DFT results

crystal  method  shear modulus [GPa]  Young's modulus [GPa]
β-MnNi  r2SCAN meta-GGA  70  183